Calculated properties

compound; space group; case; functional; result
ordered W0.5Mo0.5N; No. 25; (010) plane strained biaxially by +0.5%; PBE+SOC; "mean density of states in a window of roughly ±0.2 eV centred on EF 0.515 states/eV per atom; ⟨vF⟩ 5.418 10⁵ m/s"
PbSnO3; P4mm; on the lattice of PbTiO3; rev-vdW-DF2; compression modulus 192 GPa